Calculated properties

Q: What does HISS give for Ba4Pt (space group Pm-3m) ((001)-plane biaxial strain: +0.75%)?
A: The calculated energy gap is 0.00 eV.

Q: What does HSE06 give for WAlO4 (space group C2/m) ((001)-plane biaxial strain: +1.2%)?
A: The calculated min. direct gap is 2.399 eV, the E(ε) − E(0) is 3.705 meV per atom and the mean biaxial stress (tension positive) is 5.261 GPa.